Computed values

Rh(PF3) adsorbed on Rh(211) was studied in r2SCAN+rVV10//rev-vdW-DF2 (remark: the same calculation in rev-vdW-DF2 missed its lab check; some starts fell apart, so it may be short-lived; the slab's lower magnetic state isn't used), where its ΔEf [Rh(s), HF(g), PH3(g), H2(g) reference] equals -3.18 eV.
Within r2SCAN+rVV10//rev-vdW-DF2, CH3C(C)C(C)(CH3)O adsorbed on Ru(0001) (remark: the same calculation in rev-vdW-DF2 missed its lab check) is found to have an E_f [CH4(g)/H2O(g)/H2(g) reference] of 5.63 eV.
Within r2SCAN+rVV10//rev-vdW-DF2, AlH(Me-amd) adsorbed on the Ni(111) surface (Me-amd: N,N'-dimethylacetamidinate) (remark: the same calculation in rev-vdW-DF2 missed its lab check; some starts fell apart, so it may be short-lived) is found to have a ΔEf [Al(s), CH4(g), NH3(g), H2(g) reference] of 2.34 eV.
Within r2SCAN+rVV10//rev-vdW-DF2, SiN(CH3)2 adsorbed on W(110) (remark: the same calculation in rev-vdW-DF2 missed its lab check) is found to have a formation energy relative to CH4(g), NH3(g), SiH4(g) and H2(g) of -0.48 eV.
BF/Ir(111) was studied in RPBE//rev-vdW-DF2 (remark: the same calculation in rev-vdW-DF2 missed its lab check), where its E_f [BH3(g)/HF(g)/H2(g) reference] equals -2.91 eV.
TiHCpCl2 adsorbed on Al-terminated Al3Ti(110) was studied in rev-vdW-DF2 (remark: this method missed its lab check), where its ΔEf [Ti(s), CH4(g), HCl(g), H2(g) reference] equals 0.50 eV.
Within DD-PBE0, interstitial O in amorphous In-Ga oxide (In:Ga = 1:5) (at a site where it rests at charge 0 as a peroxide ion, with O bonded to Ga at 1.97 Å, Ga at 2.01 Å, and O bonded to Ga at 1.95 Å, In at 2.23 Å, Fermi level at the conduction band minimum, against ½O2) (remark: a learned potential made the glass; not checked against measurements, and a related check on crystals missed; one site in one model) is found to have an E_f (q = 0) of 0.89 eV and an E_f (q = -2) of -2.24 eV.
V_Ge near the SiO2/Si0.75Ge0.25(001) interface with Si0.75Ge0.25 coherently strained to Si (0.5 Å into the Si0.75Ge0.25 from interface 1, at a site bonded to 1 Ge + 3 Si, Fermi level at the VBM of Si0.75Ge0.25, against Ge) was studied in hybrid DFT (HSE06) (remark: one site in one model; not checked against measurements), where its E_f (q = -1) equals 2.08 eV.
Within DFT (r2SCAN), O vacancy near the amorphous HfO2/amorphous In3GaZn2O8 interface (with the Fermi level at the a-In3GaZn2O8 VBM and O2 molecules as reference state, 6.6 Å into a-In3GaZn2O8 from interface 2, bonds to 1 gallium, 1 indium and 1 zinc) (remark: one site in one model; the defect moves or rebonds away from this site; a nearby site is lower; a lower state of another sort isn't counted; not converged with the cell's size; a lower structure may be missing; not checked against measurements) is found to have an E_f (q = +2) of 2.07 eV.
Within rev-vdW-DF2, CH2OH adsorbed on Mo(110) precovered with 4.5 N(CH3)2 per nm² (1.12 nm² cell) (remark: this method missed its lab check on clean surfaces; the layer rearranges into a higher form than its reference, and a lower one may exist) is found to have an E_f [CH4(g)/H2O(g)/H2(g) reference] of 1.15 eV and a change in adsorption energy relative to the clean surface (positive = weaker binding) of 0.67 eV.
Within DFT (r2SCAN), substitutional F on the O site in amorphous Ga-Zn-O (Ga:Zn = 5:1) (in place of an O atom that had three Ga neighbors at 1.82, 1.84 and 1.95 Å, Fermi level at the bottom of the conduction band, with 1/2 F2 and 1/2 O2 as references) (remark: a learned potential made the glass; not checked against measurements; one site in one model; may include the glass's own relaxation) is found to have an E_f (q = +1) of 0.23 eV.
Cl on O's site in amorphous In-Ga-Zn oxide (In:Ga:Zn = 4:2:3) (at an O site originally bonded to Ga at 1.89 Å, Ga at 1.92 Å, In at 2.29 Å, In at 2.30 Å, Fermi level at the conduction band minimum, against ½Cl2 and ½O2) was studied in HISS (remark: a learned potential made the glass; not checked against measurements; one site in one model), where its E_f (q = +1) equals 2.73 eV.
a Si vacancy near the interface of SiO2 on Si(001) (model 3) (0.6 Å into the Si from interface 2, at a site bonded to 2 O + 2 Si, Fermi level at the VBM of Si, against Si) was studied in hybrid DFT (HSE06) (remark: one site in one model; includes a wider rearrangement of the stack; not converged with the cell's size; not checked against measurements), where its E_f (q = +2) equals 3.26 eV, its E_f (q = +1) equals 2.18 eV, its E_f (q = 0) equals 2.35 eV, its E_f (q = -1) equals 4.18 eV and its E_f (q = -2) equals 5.23 eV.
Within RPBE//rev-vdW-DF2, AlCl3F* on Al/Ir-terminated IrAl(110) (remark: the same calculation in rev-vdW-DF2 missed its lab check; some starts fell apart, so it may be short-lived) is found to have a ΔEf [Al(s), HCl(g), HF(g), H2(g) reference] of -4.60 eV.
CH3N(CH2)CHCH(CH3)O adsorbed on the (111) facet of NiSi2 with Si as the terminating layer was studied in rev-vdW-DF2 (remark: this method missed its lab check), where its formation energy relative to CH4(g), NH3(g), H2O(g) and H2(g) equals 3.55 eV.
a single H atom bound to the Al/Ni-terminated NiAl(110) slab already bearing 8.5 O adatoms per nm² (slab cell with a surface area of 0.94 nm²) was studied in r2SCAN+rVV10//rev-vdW-DF2 (remark: the same calculation in rev-vdW-DF2 missed its lab check on clean surfaces), where its E_f [reference species: H2(g)] equals -0.11 eV and its change in adsorption energy relative to the clean surface (positive = weaker binding) equals 0.34 eV.
Within HSE06 (relaxed in HSE06), F on O's site in amorphous In-Ga oxide (In:Ga = 3:1) (at an O site originally bonded to Ga at 1.84 Å, Ga at 1.98 Å, In at 2.24 Å, In at 2.43 Å, Fermi level at the conduction band minimum, against ½F2 and ½O2) (remark: a learned potential made the glass; not checked against measurements; one site in one model) is found to have an E_f (q = +1) of -0.95 eV and an E_f (q = -1) of 1.72 eV.
O vacancy near the amorphous SiO2/amorphous InGaZnO4 interface (0.3 Å into the amorphous SiO2 from interface 1, at a site bonded to 1 In + 1 Si + 1 Zn, Fermi level at the VBM of amorphous InGaZnO4, against O2 molecules) was studied in HISS (remark: one site in one model; not checked against measurements), where its E_f (q = +1) equals 2.38 eV and its E_f (q = 0) equals 5.39 eV.
Within HISS, interstitial F in non-crystalline In-Zn oxide of metal ratio In:Zn = 1:1 (fluoride site at q = -1, bond lengths F–In 2.15 Å and F–Zn 2.22 Å, EF at the CBM, referenced to ½F2) (remark: a learned potential made the glass; not checked against measurements; one site in one model) is found to have an E_f (q = -1) of -3.46 eV.
Rh(CH2CHCH2)2* on Al/Rh-terminated RhAl(110) was studied in RPBE//rev-vdW-DF2 (remark: the same calculation in rev-vdW-DF2 missed its lab check), where its formation energy (reference species: Rh(s), CH4(g), H2(g)) equals 7.12 eV.
Cl_i in amorphous InGaZnO4 (at a site where it rests at charge -1 as a chloride ion, with Cl bonded to Zn at 2.35 Å, Ga at 2.58 Å, In at 2.93 Å, In at 2.98 Å, Fermi level at the conduction band minimum, against ½Cl2) was studied in DD-PBE0 (remark: a learned potential made the glass; not checked against measurements; one site in one model), where its E_f (q = -1) equals -0.75 eV.
Ru(Me-amd) adsorbed on Al-terminated RuAl(100) (Me-amd: N,N'-dimethylacetamidinate) was studied in rev-vdW-DF2 (remark: this method missed its lab check), where its ΔEf [Ru(s), CH4(g), NH3(g), H2(g) reference] equals 4.45 eV.
Within DD-PBE0, interstitial O in non-crystalline In-Ga oxide of metal ratio In:Ga = 1:1 (at a site where it rests at charge 0 as a peroxide ion, with O bonded to Ga at 1.93 Å, Ga at 1.94 Å, and O bonded to Ga at 1.98 Å, In at 2.15 Å, Fermi level at the conduction band minimum, against ½O2) (remark: a learned potential made the glass; not checked against measurements, and a related check on crystals missed; a single hole may be bound too weakly; one site in one model; includes a lasting rearrangement of the glass) is found to have an E_f (q = -1) of -0.35 eV.
V_O near the SiO2/4H-SiC(11-20) interface (0.6 Å into the amorphous SiO2 from interface 1, at a site bonded to 2 Si, Fermi level at the VBM of 4H-SiC, against O2 molecules) was studied in DFT (r2SCAN) (remark: one site in one model; not checked against measurements), where its E_f (q = +2) equals 5.62 eV, its E_f (q = +1) equals 5.04 eV and its E_f (q = 0) equals 4.96 eV.